Computed values

When Mg₂ZnAs₂ (Ibam) is calculated with PET-OMat-S (machine-learned potential) (remark: without LO-TO splitting), the top zone-centre optical mode is 236 cm-1.
We ran r²SCAN+SOC on CaScAu (P-62m) and found that its formation energy from the elements is -0.44 eV per atom.
When ScBi₃Al₂O₉ (C2/m) (with the lattice vectors of ScBi₃Fe₂O₉) is calculated with HISS, the calculated Eg^dir is 3.275 eV.
When Ti₃Ir₂NiPb₂Si (Amm2) (with the lattice vectors of Ti₃Ir₂NiGa₂Si) is calculated with GGA-PBEsol, the DOS within ~0.2 eV of EF is 0.830 states/eV per atom.
We ran TASK on HfSn₃S₇Se (R3m) ((0001)-plane biaxial strain: -0.8%) and found that its calculated electronic band gap is 1.45 eV.
When RbZnInCl₆ (P312) is calculated with SevenNet-0 (machine-learned potential), the bulk elastic modulus is 15 GPa.
We ran HLE17 on wurtzite-stannite copper cadmium germanium sulfide (ε_[001] = +1.6%, uniaxial) and found that its electron effective mass m* is 0.23 m0.
When Cr₄ZrSe₈ (P-3m1) ((0001)-plane biaxial strain: +1.5%) is calculated with GGA-PBEsol, the cell volume per atom is 19.8 Å³ per atom.
We ran SCAN+rVV10 on VSn₂PtS₈ (P2/m) and found that its DOS within ~0.4 eV of EF is 0.276 states/eV per atom, its spin polarization near the Fermi level is 54.33 % and its largest atomic spin magnetic moment is 1.327 μB.
When SnSeTe (Immm) (pressurized to 4.5 GPa) is calculated with HSE06+D3(BJ), the calculated electronic band gap is 0.00 eV.
We ran r²SCAN+rVV10 on TaPbC₂ (P3m1) and found that its formation energy from the elements is 0.80 eV per atom.
We ran MACE-MPA-0 (machine-learned potential) on ScPdNiGa (F-43m) and found that its formation energy from the elements is -0.69 eV per atom.
When HfZrMo₄O₁₆ (Pm) ((001)-plane biaxial strain: +0.8%) is calculated with HSE, the calculated electronic band gap is 4.67 eV.
We ran HSE on La₃Pt₃InGaSn (Pm) ((100)-plane biaxial strain: -3%) and found that its cell volume per atom is 22.4 Å³ per atom.
We ran rMS-RPBEl on AgNiS₂ (P6₃/mmc) and found that its optical reflectivity at a wavelength of 589 nm is 51.02 %, its real refractive index (589 nm) is 3.311, its 589 nm extinction coefficient is 2.908, its real refractive index (193 nm) is 1.269 and its 193 nm extinction coefficient is 1.044.
When silicon(IV) oxide (P6₃22) (ε_[11-20] = -2.4%, uniaxial) is calculated with r²SCAN, the absorption edge at α = 10 μm⁻¹ is 8.502 eV, the optical reflectivity at a wavelength of 589 nm is 3.490 %, the real refractive index (589 nm) is 1.459, the 589 nm extinction coefficient is 0.000, the real refractive index (193 nm) is 1.572 and the 193 nm extinction coefficient is 0.000. In experiments on unstrained SiO2 (cristobalite), the refractive index is 1.487 (at 589 nm).
We ran HSE on Pt₂Co₅Cu (Cmmm) and found that its DOS within ~0.2 eV of EF is 0.266 states/eV per atom, its spin polarization near the Fermi level is -32.20 % and its largest atomic spin magnetic moment is 2.249 μB.
When Na₂BeGeAs₂ (P3m1) is calculated with AM05+SOC, the calculated Eg^dir is 0.954 eV.
We ran GGA-PBEsol on Sr₂CaBN₃ (P4/mmm) and found that its cell volume per atom is 16.2 Å³ per atom.
We ran GAM on RhMn₃Ag₂ (Pm) and found that its DOS within ~0.2 eV of EF is 0.651 states/eV per atom, its spin polarization near the Fermi level is -21.10 % and its largest atomic spin magnetic moment is 3.980 μB.
When In2AlN2As (P3m1) (+1% biaxial strain in the (0001) plane) is calculated with PET-OMat-S (machine-learned potential), the E_strained − E_unstrained is 1.455 meV atom⁻¹ and the direction-averaged in-plane stress σip (positive for tension) is 1.354 GPa.
When hexagonal barium titanium selenide (ε_[0001] = -1%, uniaxial) is calculated with vdW-DF-cx (remark: doubtful), the DOS within ~0.2 eV of EF is 0.385 states/eV per atom.
When Nb₂MoWPt₂Al₁₀ (Fmm2) is calculated with r²SCAN, the a-axis length is 7.413 Å, the length of lattice vector b is 7.558 Å, the c-axis lattice parameter is 17.44 Å, the ρ_calc is 7.650 g cm⁻³, the nearest-neighbor distance averaged over all atoms is 2.654 Å and the d_min(W–first shell) is 2.662 Å.
When BaFe4O7 (P63/m) (+2.25% uniaxial strain along [1-100]) is calculated with r²SCAN (remark: not the ground state), the net magnetic moment μ is 1.67 Bohr magnetons per atom.
We ran HSEsol on LiYBr₄ (P2/m) (ε_[010] = +2%, uniaxial) and found that its calculated electronic band gap is 4.28 eV.
When CH₄As₂O (P-42₁m) (pressurized to 3 GPa) is calculated with HISS, the calculated electronic band gap is 1.58 eV.
We ran r²SCAN on β-beryllium monoxide (remark: without LO-TO splitting) and found that its top zone-centre optical mode is 989 cm-1. Experimentally, BeO (bromellite, P63mc) has a highest zone-centre phonon of 1097 cm⁻¹ (Raman).
When AgCuIn₂S₄ (P1) is calculated with GGA-PBEsol, the cell volume per atom is 22.2 Å³ per atom.
We ran LDA on Ta₂Cr₃Fe (R-3m) and found that its net magnetic moment μ is 0.00 Bohr magnetons per atom.
When YMnGe₂ (Cmcm) is calculated with GGA-PBEsol (remark: not the ground state), the net magnetic moment μ is 0.53 Bohr magnetons per atom.
When Fe₃Cu₂Co₂ (C2/m) is calculated with MACE-MPA-0 (machine-learned potential), the min. optical phonon freq. at Γ (imag. as negative) is 73.84 cm-1.
When ZnHfNbC (P2/m) is calculated with optB88-vdW, the DOS within ~0.2 eV of EF is 0.574 states/eV per atom.